DFT results

- Sn4S6SeTe (R3m), neutral Te-on-S antisite (site 1 of 2), 24-atom cell, from the pure elements: PET-MAD-S 1.6 (machine-learned potential) formation energy E_f 0.86 eV
- CaLaPdAu, slab model of the (110) surface, thickness ~10 Å, Ag replacing the outermost Au atoms: SOGGA E_vac − E_F 2.73 eV
- rhombohedral CdHgS2 (11-20) (R3m), slab thickness = 4.1 Å: HSE06@PBE electron affinity 3.89 eV
- triclinic Hf2ZrSn2Se10 (P-1), neutral Se vacancy (VSe) (next to 1 Sn and 2 Zr), 30-atom cell, chemical potentials of the pure elements: r²SCAN+D3(BJ) (remark: doubtful: it includes the strain energy of another functional's geometry) formation energy E_f 1.68 eV
- Ga5Al3Sb8 (Cmm2): PBE0 calculated largest energy gap near the Fermi level 1.627 eV, calculated gap between the highest occupied and lowest unoccupied levels 1.627 eV
- monoclinic TiAlNb2C4 (C2/m): OFR2 DOS within ~0.2 eV of E_F 0.212 states/eV per atom
- tetragonal CaZn3Ga (100) (I4mm), slab thickness = 6.3 Å: HISS E_vac − E_F 3.85 eV
- MoNi4 (I4/m), (101) surface, 11.9 Å film: BEEF-vdW (remark: doubtful: it includes the strain energy of another functional's geometry) surface energy γ 2.66 J m⁻²
- tetragonal PtNi5Sn2 (I4/mmm): r²SCAN a-axis length 5.365 Å, length of lattice vector c 7.385 Å
- monoclinic In3GaAl4N8 (Pm), neutral In self-interstitial (In(i)), 32-atom cell, chemical potentials of the pure elements: PBEsol formation energy E_f 7.35 eV
- tetragonal OsIn3 (P42/mnm): HSE06 median photon energy hν for optical transitions 3.596 eV
- tetragonal Sc2TiSnN (P4/mmm): r²SCAN a-axis length 4.496 Å, length of lattice vector c 4.115 Å
- monoclinic Ba2ZnO2Cl2 (C2/m), neutral O vacancy (VO), simulation box of 28 atoms: r²SCAN average outward relaxation of the first-neighbor shell around the defect -0.214 Å, maximum host-atom displacement Δr_max 0.214 Å
- tetragonal La2Pd3Pt9Sb2 (I4/mmm): PET-MAD-S 1.6 (machine-learned potential) polycrystalline transverse sound velocity 1.828 km s⁻¹, Debye temperature derived from elastic moduli 235.1 K
- hexagonal Sr2NiCuAs2 (P-6m2), neutral Cu on the As site (CuAs) (next to 3 Ni), simulation box of 24 atoms: PBEsol (remark: doubtful) DOS within ~0.4 eV of E_F 0.426 states/eV per atom
- tetragonal Pt2AgGa2 (100) (P4/mbm), slab thickness = 11.1 Å: r²SCAN+SOC surface energy γ 1.53 J m⁻²